Calculated properties

compound & space group & functional & result \\
\hline
TiIr3Al2 & P4/mmm, no. 123 & DFT-r2SCAN & absorption cross section per unit volume of a small sphere in water from 400 to 700 nm 12 μm²/μm³; absorption cross section per unit volume of a small sphere in water from 700 to 1350 nm 6.7 μm²/μm³ \\
Fe2PtGe & P4/mmm, no. 123 & DFT-r2SCAN & occupation n_3d per Fe atom 6.7; E_F-referenced center of mass of the occupied Fe 3d partial DOS -3.06 eV; occupation n_5d per Pt atom 9.0; E_F-referenced center of mass of the occupied Pt 5d partial DOS -4.26 eV; occupation n_4s per Ge atom 1.5; E_F-referenced center of mass of the occupied Ge 4s partial DOS -9.76 eV \\